TiMo3S2Se6 (P3m1), Ta substituting for Mo (site 2 of 3), 1 in 12; optB88-vdW; N(E) within ~0.4 eV of E_F 0.256 states/eV per atom